Calculated properties

According to MACE-MPA-0 (machine-learned potential), Al1 Co1 Mn1 Pt1 [F-43m] has a modulus of rigidity (Hill average) of 47.64 GPa, a Young's modulus E in the Hill approximation of 131.8 GPa, an elastic constant C11 of 201.2 GPa, an elastic constant C12 of 182.5 GPa, an elastic constant C44 of 117.8 GPa and a Poisson's ratio from the Hill-averaged bulk and shear moduli of 0.384.
According to MACE-MPA-0 (machine-learned potential), LuOsSi3 [I4mm] has a modulus of rigidity (Hill average) of 30.66 GPa, a Young's modulus E in the Hill approximation of 85.25 GPa, an elastic constant C11 of 156.9 GPa, an elastic constant C12 of 95.19 GPa, an elastic constant C13 of 115.2 GPa and an elastic constant C33 of 236.5 GPa.
According to DFT-PBEsol, Tl2CdZnF6 [Fm-3m] has a modulus of rigidity (Hill average) of 22.27 GPa, a Young's modulus E in the Hill approximation of 60.82 GPa, an elastic constant C11 of 122.4 GPa, an elastic constant C12 of 52.00 GPa and an elastic constant C44 of 16.25 GPa.
According to MACE-MPA-0 (machine-learned potential), Ag1 Ba1 Ca1 Ir1 N1 [Imma] has a modulus of rigidity (Hill average) of 25.44 GPa, a Young's modulus E in the Hill approximation of 65.47 GPa, a highest phonon frequency at q = 0 for the cell used in the calculation of 583.7 cm⁻¹, a mixing energy relative to Ba2IrAgN and Ca2IrAgN in the P4/mmm structure of 49.69 meV per atom, a Poisson's ratio from the Hill-averaged bulk and shear moduli of 0.287 and a polycrystalline longitudinal elastic wave velocity vl of 3.482 km s⁻¹.
According to DFT-PBEsol, As1 Nb4 O16 Sb3 [P1] has a modulus of rigidity (Hill average) of 28.72 GPa, a Young's modulus E in the Hill approximation of 74.81 GPa, a Poisson's ratio from the Hill-averaged bulk and shear moduli of 0.302, a polycrystalline longitudinal elastic wave velocity vl of 4.296 km s⁻¹ and a transverse wave speed cT in a polycrystalline solid of 2.286 km s⁻¹.
According to PET-OMat-S (machine-learned potential), As3 Hg2 P1 [Pc] has a modulus of rigidity (Hill average) of 18.01 GPa, a Young's modulus E in the Hill approximation of 47.11 GPa, a highest phonon frequency at q = 0 for the cell used in the calculation of 324.0 cm⁻¹, a mixing energy relative to HgP2 and HgAs2 in the Pna21 structure of 20.53 meV per atom, a Poisson's ratio from the Hill-averaged bulk and shear moduli of 0.308 and a polycrystalline longitudinal elastic wave velocity vl of 3.155 km s⁻¹.
According to DFT-PBEsol, Ba1 O3 Zn2 [Immm] has a modulus of rigidity (Hill average) of 54.42 GPa, a Young's modulus E in the Hill approximation of 143.0 GPa, a Poisson's ratio from the Hill-averaged bulk and shear moduli of 0.313, a polycrystalline longitudinal elastic wave velocity vl of 5.488 km s⁻¹ and a transverse wave speed cT in a polycrystalline solid of 2.861 km s⁻¹.
According to DFT-PBEsol, Al1 Br4 Cu1 [I-4] has a modulus of rigidity (Hill average) of 7.10 GPa, a Young's modulus E in the Hill approximation of 16.92 GPa, an elastic constant C11 of 14.92 GPa, an elastic constant C12 of 1.57 GPa and an elastic constant C13 of 9.10 GPa.
At the MACE-MPA-0 (machine-learned potential) level, Mg1 O1 Y3 [Pm-3m] shows a modulus of rigidity (Hill average) of 41.85 GPa, a Young's modulus E in the Hill approximation of 105.4 GPa, an elastic constant C11 of 112.3 GPa, an elastic constant C12 of 52.99 GPa, an elastic constant C44 of 52.69 GPa and a Poisson's ratio from the Hill-averaged bulk and shear moduli of 0.259.
At the PET-MAD-S 1.6 (machine-learned potential) level, Au8 Mo1 W1 [Cmmm] shows a modulus of rigidity (Hill average) of 29.40 GPa, a Young's modulus E in the Hill approximation of 82.01 GPa, a Poisson's ratio from the Hill-averaged bulk and shear moduli of 0.395, a polycrystalline longitudinal elastic wave velocity vl of 3.078 km s⁻¹, a transverse wave speed cT in a polycrystalline solid of 1.283 km s⁻¹ and a θD from elastic constants of 167.2 K.
At the DFT (LDA) level, Ge1 Rb2 Te4 Zn1 [I-42m] shows a modulus of rigidity (Hill average) of 12.47 GPa, a Young's modulus E in the Hill approximation of 31.82 GPa, an elastic constant C11 of 39.18 GPa, an elastic constant C12 of 16.08 GPa and an elastic constant C13 of 11.28 GPa.
According to PET-MAD-S 1.6 (machine-learned potential), S3 Te2 Zn5 [I-4m2] has a modulus of rigidity (Hill average) of 30.12 GPa, a Young's modulus E in the Hill approximation of 77.78 GPa, an elastic constant C11 of 111.7 GPa, an elastic constant C12 of 27.98 GPa, an elastic constant C13 of 49.21 GPa and an elastic constant C33 of 83.22 GPa.
According to PET-OMat-S (machine-learned potential), Ag1 Cu1 Ge1 Pb1 S3 Se1 [P1] has a modulus of rigidity (Hill average) of 12.60 GPa, a Young's modulus E in the Hill approximation of 31.09 GPa, a Poisson's ratio from the Hill-averaged bulk and shear moduli of 0.234, a polycrystalline longitudinal elastic wave velocity vl of 2.563 km s⁻¹, a transverse wave speed cT in a polycrystalline solid of 1.510 km s⁻¹ and a θD from elastic constants of 173.8 K.
According to PET-OMat-S (machine-learned potential), Au1 Mn1 Pt6 [Fm-3m] (remark: not the ground state) has a modulus of rigidity (Hill average) of 45.79 GPa, a Young's modulus E in the Hill approximation of 126.6 GPa, an elastic constant C11 of 213.0 GPa, an elastic constant C12 of 161.5 GPa, an elastic constant C44 of 67.29 GPa and a Poisson's ratio from the Hill-averaged bulk and shear moduli of 0.382.
At the PET-MAD-S 1.6 (machine-learned potential) level, Bi3 La3 Se2 Te1 Y3 [Cm] shows a modulus of rigidity (Hill average) of 30.84 GPa, a Young's modulus E in the Hill approximation of 78.04 GPa, a highest phonon frequency at q = 0 for the cell used in the calculation of 152.0 cm⁻¹, a mixing energy relative to LaYBiTe and LaYBiSe in the R3m structure of 5.505 meV per atom, a Poisson's ratio from the Hill-averaged bulk and shear moduli of 0.265 and a polycrystalline longitudinal elastic wave velocity vl of 3.678 km s⁻¹.
At the MACE-MPA-0 (machine-learned potential) level, Ta2Nb3Ge [R-3m] shows a modulus of rigidity (Hill average) of 74.36 GPa, a Young's modulus E in the Hill approximation of 199.2 GPa, an elastic constant C11 of 292.9 GPa, an elastic constant C12 of 175.1 GPa, an elastic constant C13 of 143.2 GPa and an elastic constant C33 of 350.3 GPa.